{"formula": "hydroxylated monoclinic ZrO2(001), with 7.5 bridging OH per nm²", "case": "surface O atom (bonded to H and 2 Zr, and to Ta of the adsorbate; 0.1 Å above the adsorbate-free surface's top heavy atom) beside the adsorbed product of the step O-H* + Ta(NtBu)(NEt2)3 → O-Ta(NtBu)(NEt2)2* + HNEt2, coverage 0.93 per nm²", "xc": "HSE06 ΔSCF on r2SCAN+rVV10 geometries", "remark": "its lab check passed, but had no case like this; the product may have lower forms", "O 1s core ionization energy (relative to the vacuum level of the surface with no adsorbate, calibrated using one experimental peak) [eV]": 537.06, "binding energy offset of the oxygen 1s photoemission peak from the substrate's own peak [eV]": 2.01}
{"formula": "surface-hydroxylated bixbyite-structured Y2O3(111) bearing 3.1 bridge-bonded OH per nm²", "case": "surface O atom (bonded to 3 Y, and to Ti of the adsorbate; 1.0 Å below the adsorbate-free surface's top heavy atom) beside the adsorbed product of the step O-H* + TiCl4 → O-TiCl3* + HCl, adsorbed at an areal density of 0.52/nm²", "xc": "PBEsol ΔSCF on r2SCAN+rVV10 geometries", "remark": "its lab check passed, but had no case like this; the product may have lower forms", "O 1s core ionization energy (relative to the vacuum level of the surface with no adsorbate, calibrated using one experimental peak) [eV]": 534.07, "binding energy offset of the oxygen 1s photoemission peak from the substrate's own peak [eV]": 0.93}
{"formula": "clean β-Si3N4(0001) surface", "case": "O atom (in C5MoO5; bonded to C, and to Si of the surface; O-C 1.35 Å, O-surface Si 1.66 Å) of reacted Mo(CO)6 (split into C5MoO5 (on N and Si) and CO (on N and Si)), adsorbed at an areal density of 0.67/nm²", "xc": "PBEsol ΔSCF on r2SCAN+rVV10 geometries", "remark": "its lab check passed, but had no case like this; the surface is metastable, as it has a lower form; other products may be lower", "O 1s core ionization energy (relative to the vacuum level of the surface with no adsorbate, calibrated using one experimental peak) [eV]": 538.29}
{"formula": "dimerized Si(100) (2×1) fully covered by OH/H pairs, one per dimer, with the OH groups in line along one side of the row", "case": "O atom (in a molecule with no bond to the surface; bonded to C; accepting an H bond from O) of intact adsorbed EtCOOH, adsorbed at an areal density of 0.85/nm²", "xc": "HSE06 ΔSCF on r2SCAN+rVV10 geometries", "remark": "the surface is metastable, as it has a lower form; at best metastable, as a reacted form is lower", "O 1s core ionization energy (relative to the vacuum level of the surface with no adsorbate, calibrated using one experimental peak) [eV]": 536.57}
{"formula": "amorphous Al2O3 with 7.2 OH per nm²", "case": "surface O atom (bonded to H and 2 Al; donating an H bond to O; 3.4 Å below the adsorbate-free surface's top heavy atom) beside intact adsorbed Ta(NMe2)5, coverage 0.45 per nm²", "xc": "PBEsol ΔSCF on r2SCAN+rVV10 geometries", "remark": "its lab check passed, but had no case like this; one small patch, and a learned potential made the glass; the surface is metastable, as it has a lower form; partly dissociated, with a bond stretched by over 18%; at best metastable, as a reacted form is lower; a bond of the surface opens", "O 1s core ionization energy (relative to the vacuum level of the surface with no adsorbate, calibrated using one experimental peak) [eV]": 536.76, "binding energy offset of the oxygen 1s photoemission peak from the substrate's own peak [eV]": 0.72}
{"formula": "pristine monoclinic HfO2(-111)", "case": "surface O atom (bonded to H and 2 Hf; 0.1 Å above the adsorbate-free surface's top heavy atom) beside reacted tBuOH (split into C4H9O (on Hf) and H (on O)), adsorbed at an areal density of 0.76/nm²", "xc": "PBEsol ΔSCF on r2SCAN+rVV10 geometries", "remark": "its lab check passed, but had no case like this; other products may be lower", "O 1s core ionization energy (relative to the vacuum level of the surface with no adsorbate, calibrated using one experimental peak) [eV]": 537.06, "binding energy offset of the oxygen 1s photoemission peak from the substrate's own peak [eV]": 1.41}
{"formula": "F-terminated rutile SnO2(110) (terminal F: 4.7 nm⁻², bridging F: 4.7 nm⁻²)", "case": "O atom (in Cl2MoO2; bonded to Mo, and to Sn of the surface) of reacted MoO2Cl2 (turned into Cl2FMoO2 (with F from the slab, on F and Sn)), adsorbed at an areal density of 0.78/nm²", "xc": "PBEsol ΔSCF on r2SCAN+rVV10 geometries", "remark": "its lab check passed, but had no case like this; other products may be lower", "O 1s core ionization energy (relative to the vacuum level of the surface with no adsorbate, calibrated using one experimental peak) [eV]": 537.23, "binding energy offset of the oxygen 1s photoemission peak from the substrate's own peak [eV]": -1.29}
{"formula": "bare Pd(111)", "case": "O atom (bonded to H and C; donating an H bond to O) of intact adsorbed hexafluoroacetylacetone (enol), coverage 0.95 per nm²", "xc": "PBEsol ΔSCF on r2SCAN+rVV10 geometries", "remark": "its lab check passed, but had no case like this", "O 1s core-level binding energy (CLBE, Fermi-level reference, aligned to one measured peak) [eV]": 532.15}
{"formula": "non-crystalline Ta2O5 carrying 4.7 OH per nm² of surface", "case": "surface O atom (bonded to H and Ta, and to Hf of the adsorbate; 0.9 Å below the adsorbate-free surface's top heavy atom) beside the adsorbed product of the step O-H* + O-Hf(NEtMe)3* → (O)2Hf(NEtMe)2* + HNEtMe (earlier: Hf(NEtMe)4 binds at O-H and loses NEtMe as HNEtMe), adsorbed at an areal density of 0.79/nm²", "xc": "PBEsol ΔSCF on r2SCAN+rVV10 geometries", "remark": "its lab check passed, but had no case like this; one small patch, and a learned potential made the glass; the surface is metastable, as it has a lower form; the product may have lower forms", "O 1s core ionization energy (relative to the vacuum level of the surface with no adsorbate, calibrated using one experimental peak) [eV]": 536.67, "binding energy offset of the oxygen 1s photoemission peak from the substrate's own peak [eV]": 1.33}
{"formula": "(101) surface of α-cristobalite SiO2 with a single-silanol density of 4.9 nm⁻²", "case": "surface O atom (bonded to Si, and to Hf of the adsorbate; 0.4 Å below the adsorbate-free surface's top heavy atom) beside the adsorbed product of the step O-Hf(C5H5)(NMe2)2* + N2H4 → O-Hf(C5H5)(NMe2)(NHNH2)* + HNMe2 (earlier: HfCp(NMe2)3 binds at O-H and loses NMe2 as HNMe2), adsorbed at an areal density of 0.61/nm²", "xc": "HSE06 ΔSCF on r2SCAN+rVV10 geometries", "remark": "its lab check passed, but had no case like this; the product may have lower forms", "O 1s core ionization energy (relative to the vacuum level of the surface with no adsorbate, calibrated using one experimental peak) [eV]": 536.46, "binding energy offset of the oxygen 1s photoemission peak from the substrate's own peak [eV]": -1.49}
{"formula": "bare rutile TiO2(110)", "case": "O atom (in ClMoO2; bonded to Mo) of reacted MoO2Cl2 (split into ClMoO2 (on O and Ti) and Cl (on Ti)), coverage 0.87 per nm²", "xc": "HSE06 ΔSCF on r2SCAN+rVV10 geometries", "remark": "its lab check passed, but had no case like this; other products may be lower", "O 1s core ionization energy (relative to the vacuum level of the surface with no adsorbate, calibrated using one experimental peak) [eV]": 537.29, "binding energy offset of the oxygen 1s photoemission peak from the substrate's own peak [eV]": 1.15}
{"formula": "metal-insulator-metal stack (amorphous Al2O3, TaN(001) electrodes, O excess of 4.8 atoms/nm²)", "case": "O atom (bonded to 3 Al at 1.80 to 1.82 Å; 5.2 Å from the defect's centre; 3.8 Å into the amorphous Al2O3 from the electrode's outer plane) at an O vacancy (2.0 Å into the amorphous Al2O3 from the electrode's outer plane) in a stack", "xc": "PBEsol ΔSCF on r2SCAN geometries", "remark": "atoms' shifts narrowly missed their lab check; one small model of the interface; the stack has a lower, rebuilt form; includes a wider rearrangement of the stack; the oxide's binding energies are probably too high", "O 1s XPS peak position in binding energy (E_F = 0, calibrated to one measured peak) [eV]": 532.44}
{"formula": "hydroxylated wz-ZnO(0001) (5.6 μ-OH nm⁻²)", "case": "surface O atom (bonded to Zn, and to Sn of the adsorbate; accepting an H bond from O; 0.5 Å above the adsorbate-free surface's top heavy atom) beside the adsorbed product of the step O-Sn(NMe2)3* + H2O → O-Sn(NMe2)2(OH)* + HNMe2 (earlier: Sn(NMe2)4 binds at O-H and loses NMe2 as HNMe2), adsorbed at an areal density of 0.92/nm²", "xc": "r2SCAN ΔSCF on r2SCAN+rVV10 geometries", "remark": "its lab check passed, but had no case like this; the slab has an unscreened polarization field; the slab's own field lowers the top's lines by roughly 0.2 eV against the substrate's; the product may have lower forms", "O 1s core ionization energy (relative to the vacuum level of the surface with no adsorbate, calibrated using one experimental peak) [eV]": 532.20, "binding energy offset of the oxygen 1s photoemission peak from the substrate's own peak [eV]": -1.08, "ΔBE_initial(O 1s) vs. substrate peak [eV]": -1.15}
{"formula": "pristine Ru(0001)", "case": "O atom (bonded to C and Ru, and to Ru of the surface; O-C 1.29 Å, O-Ru 2.12 Å, O-surface Ru 2.30 Å; one of 2 alike) of intact adsorbed Ru(acac)3, adsorbed at an areal density of 0.63/nm²", "xc": "PBEsol ΔSCF on r2SCAN+rVV10 geometries", "remark": "its lab check passed, but had no case like this; partly dissociated, with a bond stretched by over 18%", "O 1s core-level binding energy (CLBE, Fermi-level reference, aligned to one measured peak) [eV]": 532.10}
{"formula": "hydroxylated β-Ga2O3(010), with 5.8 terminal OH and 5.8 bridging OH per nm²", "case": "surface O atom (bonded to 2 Ga, and to Zr of the adsorbate; 1.6 Å below the adsorbate-free surface's top heavy atom) beside the adsorbed product of the step O-H* + Zr(NMe2)4 → O-Zr(NMe2)3* + HNMe2, coverage 0.73 per nm²", "xc": "PBEsol ΔSCF on r2SCAN+rVV10 geometries", "remark": "its lab check passed, but had no case like this; the product may have lower forms", "O 1s core ionization energy (relative to the vacuum level of the surface with no adsorbate, calibrated using one experimental peak) [eV]": 535.07, "binding energy offset of the oxygen 1s photoemission peak from the substrate's own peak [eV]": -0.70}
{"formula": "bixbyite In2O3 exposing an adsorbate-free (111) plane", "case": "surface O atom (bonded to 3 In, and to Zr of the adsorbate; 0.2 Å below the adsorbate-free surface's top heavy atom; one of 3 alike) beside reacted ZrCl4 (split into Cl3Zr (on In and O) and Cl (on In)), adsorbed at an areal density of 0.56/nm²", "xc": "r2SCAN ΔSCF on r2SCAN+rVV10 geometries", "remark": "its lab check passed, but had no case like this; other products may be lower", "O 1s core ionization energy (relative to the vacuum level of the surface with no adsorbate, calibrated using one experimental peak) [eV]": 535.33, "binding energy offset of the oxygen 1s photoemission peak from the substrate's own peak [eV]": 0.39, "ΔBE_initial(O 1s) vs. substrate peak [eV]": 0.31, "final-state (screening) contribution to the O 1s binding energy shift from the substrate line [eV]": 0.08}
{"formula": "clean Ge(100)-p(2×2) surface with asymmetric dimers", "case": "O atom (bonded to C, and to Ge of the surface) of intact adsorbed EtCOOH, adsorbed at an areal density of 0.78/nm²", "xc": "HSE06 ΔSCF on r2SCAN+rVV10 geometries", "remark": "less sure, as electrons probably drifted into a level that the hole pulls down", "O 1s core ionization energy (relative to the vacuum level of the surface with no adsorbate, calibrated using one experimental peak) [eV]": 537.86}
{"formula": "clean In0.5Ga0.5As(110) slab", "case": "O atom (bonded to H and C) of intact adsorbed acetic acid, adsorbed at an areal density of 0.69/nm²", "xc": "HSE06 ΔSCF on r2SCAN+rVV10 geometries", "remark": "its lab check passed, but had no case like this; the alloy is an ordered stand-in; less sure, as electrons probably drifted into a level that the hole pulls down", "O 1s core ionization energy (relative to the vacuum level of the surface with no adsorbate, calibrated using one experimental peak) [eV]": 538.79}
{"formula": "non-crystalline InGaZnO4 carrying 6.9 OH per nm² of surface", "case": "surface O atom (bonded to 2 Ga, and to Hf of the adsorbate; 1.4 Å below the adsorbate-free surface's top heavy atom) beside the adsorbed product of the step O-Hf(NEtMe)3* + H2O → O-Hf(NEtMe)2(OH)* + HNEtMe (earlier: Hf(NEtMe)4 binds at O-H and loses NEtMe as HNEtMe), adsorbed at an areal density of 0.86/nm²", "xc": "PBEsol ΔSCF on r2SCAN+rVV10 geometries", "remark": "its lab check passed, but had no case like this; one small patch, and a learned potential made the glass; the surface is metastable, as it has a lower form; the product may have lower forms", "O 1s core ionization energy (relative to the vacuum level of the surface with no adsorbate, calibrated using one experimental peak) [eV]": 535.13, "binding energy offset of the oxygen 1s photoemission peak from the substrate's own peak [eV]": 0.48}
{"formula": "stack of HfO2 (monoclinic, (010) orientation) between TiN(001) electrodes with its oxygen content raised by 3.7 atoms/nm²", "case": "O atom (bonded to 1 Ti at 1.87 Å and 2 Hf at 2.07 to 2.27 Å; 2.0 Å from the defect's centre; 2.1 Å into the monoclinic HfO2(010) from the electrode's outer plane) at a Ti vacancy (in the electrode's outer plane) in a stack", "xc": "LAK ΔSCF on r2SCAN geometries", "remark": "atoms' shifts narrowly missed their lab check; one small model of the interface; includes a wider rearrangement of the stack; atoms move off their sites; the oxide's binding energies are probably too high", "O 1s XPS peak position in binding energy (E_F = 0, calibrated to one measured peak) [eV]": 530.94}
{"formula": "pristine Cu(100)", "case": "O atom (bonded to H and C) of intact adsorbed acetic acid, adsorbed at an areal density of 0.99/nm²", "xc": "r2SCAN ΔSCF on r2SCAN+rVV10 geometries", "O 1s core-level binding energy (CLBE, Fermi-level reference, aligned to one measured peak) [eV]": 533.68}
{"formula": "clean Cu2O(111) slab", "case": "surface O atom (bonded to 2 Cu, and to Si of the adsorbate; 0.8 Å above the adsorbate-free surface's top heavy atom) beside reacted trisilylamine (split into H8NSi3 (on Cu and O) and H (on Cu)), adsorbed at an areal density of 0.81/nm²", "xc": "HSE06 ΔSCF on r2SCAN+rVV10 geometries", "remark": "its lab check passed, but had no case like this; another termination may be more stable; the surface is metastable, as it has a lower form; other products may be lower", "O 1s core ionization energy (relative to the vacuum level of the surface with no adsorbate, calibrated using one experimental peak) [eV]": 536.68, "binding energy offset of the oxygen 1s photoemission peak from the substrate's own peak [eV]": 1.01}
{"formula": "Pt(111)-(2×2) with 0.25 ML of O in fcc sites", "case": "surface O atom (bonded to 3 Pt, and to Si of the adsorbate; 0.2 Å above the adsorbate-free surface's top heavy atom) beside reacted SiMe3Cl (split into C3H9Si (on O) and Cl (on Pt)), adsorbed at an areal density of 0.94/nm²", "xc": "RPBE ΔSCF on r2SCAN+rVV10 geometries", "remark": "its lab check passed, but had no case like this; other products may be lower", "O 1s core-level binding energy (CLBE, Fermi-level reference, aligned to one measured peak) [eV]": 530.41}
{"formula": "pristine Al(111)", "case": "O atom (bonded to C; one of 2 alike) of intact adsorbed CoCp(CO)2, adsorbed at an areal density of 0.91/nm²", "xc": "PBEsol ΔSCF on r2SCAN+rVV10 geometries", "remark": "its lab check passed, but had no case like this; partly dissociated, with a bond stretched by over 18%", "O 1s core-level binding energy (CLBE, Fermi-level reference, aligned to one measured peak) [eV]": 532.54}
{"formula": "AlN(10-10) with coadsorbed OH and H, one on each first-layer Al and N atom, respectively", "case": "surface O atom (bonded to H and Al, and to Si of the adsorbate; donating an H bond to O; level with the adsorbate-free surface's top heavy atom) beside intact adsorbed SiH2Cl2, adsorbed at an areal density of 1.08/nm²", "xc": "HSE06 ΔSCF on r2SCAN+rVV10 geometries", "remark": "its lab check passed, but had no case like this; the surface is metastable, as it has a lower form", "O 1s core ionization energy (relative to the vacuum level of the surface with no adsorbate, calibrated using one experimental peak) [eV]": 537.68}
{"formula": "metal-insulator-metal stack (amorphous ZrO2, TiN(001) electrodes, O excess of 5.2 atoms/nm²)", "case": "O atom (bonded to 1 H at 0.98 Å, 1 Ti at 2.18 Å and 2 Zr at 2.32 to 2.50 Å; bonded to the added H; 2.0 Å into the amorphous ZrO2 from the electrode's outer plane) at interstitial H (2.0 Å into the amorphous ZrO2 from the electrode's outer plane) in a stack", "xc": "PBEsol ΔSCF on r2SCAN geometries", "remark": "atoms' shifts narrowly missed their lab check; one small model of the interface; the oxide's binding energies are probably too high", "O 1s XPS peak position in binding energy (E_F = 0, calibrated to one measured peak) [eV]": 531.69}
{"formula": "bare Mo(110)", "case": "O atom (bonded to C, and to 2 Mo of the surface; one of 2 alike) of intact adsorbed Cr(CO)6, coverage 0.89 per nm²", "xc": "PBEsol ΔSCF on r2SCAN+rVV10 geometries", "remark": "its lab check passed, but had no case like this", "O 1s core-level binding energy (CLBE, Fermi-level reference, aligned to one measured peak) [eV]": 531.51}
{"formula": "Ir(111)-(2×2) with 0.25 ML of O in fcc sites", "case": "surface O atom (bonded to Ir, and to Al of the adsorbate; 0.9 Å above the adsorbate-free surface's top heavy atom) beside reacted AlH3(NMe3) (split into C3H11AlN (on Ir and O) and H (on Ir)), adsorbed at an areal density of 0.98/nm²", "xc": "r2SCAN ΔSCF on r2SCAN+rVV10 geometries", "remark": "its lab check passed, but had no case like this; other products may be lower", "O 1s core-level binding energy (CLBE, Fermi-level reference, aligned to one measured peak) [eV]": 528.49}
{"formula": "orthorhombic-phase Hf0.5Zr0.5O2 with TiN(111) top and bottom electrodes and 5.6 O atoms added per nm²", "case": "O atom (bonded to 1 Mg at 2.09 Å, 2 Zr at 2.12 to 2.22 Å and 1 Hf at 2.12 Å; bonded to the added Mg; 3.8 Å into the orthorhombic Hf0.5Zr0.5O2 from the electrode's outer plane that the polarization points towards) at Mg on Hf's site (3.0 Å into the orthorhombic Hf0.5Zr0.5O2 from the electrode's outer plane that the polarization points towards) in a stack", "xc": "r2SCAN ΔSCF", "remark": "atoms' shifts narrowly missed their lab check; one small model of the interface; the oxide has a head-to-head domain wall; the oxide's binding energies are probably too high", "O 1s XPS peak position in binding energy (E_F = 0, calibrated to one measured peak) [eV]": 531.70}
{"formula": "NH/TiN(111) (1 ML, bulk-continuation N sites)", "case": "O atom (in CO2; bonded to C; accepting 2 H bonds from N) of reacted CO2 (turned into CHNO2 (with NH from the slab, on Ti)), adsorbed at an areal density of 1.08/nm²", "xc": "r2SCAN ΔSCF on r2SCAN+rVV10 geometries", "remark": "its lab check passed, but had no case like this; an idealized termination; other products may be lower", "O 1s core-level binding energy (CLBE, Fermi-level reference, aligned to one measured peak) [eV]": 530.94}
{"formula": "amorphous SiO2 between TaN(001) electrodes with 4.0 more O per nm²", "case": "O atom (bonded to 1 Si at 1.64 Å and 1 Ta at 1.91 Å with an angle of 134°; 2.5 Å from the defect's centre; 2.0 Å into the amorphous SiO2 from the electrode's outer plane) at an O vacancy (3.9 Å into the amorphous SiO2 from the electrode's outer plane) in a stack", "xc": "r2SCAN ΔSCF", "remark": "atoms' shifts narrowly missed their lab check; one small model of the interface; the oxide's binding energies are probably too high", "O 1s XPS peak position in binding energy (E_F = 0, calibrated to one measured peak) [eV]": 531.12}
{"formula": "hydroxyl-covered hexagonal La2O3(0001) bearing 10.0 OH groups per square nanometer", "case": "surface O atom (bonded to 2 H and 2 La; donating an H bond to F, donating an H bond to O; 0.2 Å above the adsorbate-free surface's top heavy atom) beside intact adsorbed MoF6, adsorbed at an areal density of 0.83/nm²", "xc": "HSE06 ΔSCF on r2SCAN+rVV10 geometries", "remark": "its lab check passed, but had no case like this; one of several forms of this termination; the surface is metastable, as it has a lower form; a bond of the surface opens; a little less sure, as it converged slowly", "O 1s core ionization energy (relative to the vacuum level of the surface with no adsorbate, calibrated using one experimental peak) [eV]": 536.45}